Compound & Case & Theory & Remark & min. principal dielectric constant (static) & Intermediate principal value of the static permittivity tensor & Maximum static dielectric eigenvalue ε$_{max}$ \\
\hline
perovskite-type SrTiO$_{3}$ in which zirconium replaces 1 of the titanium atoms in 4 formula units & (001) film at +2% biaxial strain, space group P1, pseudocubic axes a ≤ b, single domain at 0 K and fixed strain & DFT-PBEsol & the same calculation in r2SCAN+rVV10 missed its lab check; for one orientation of the dopants; the cell is polar, so this may be a frozen ferroelectric's response; omits the quantum motion that keeps real SrTiO3 non-polar & 51.1 & 65.8 & 69.5 \\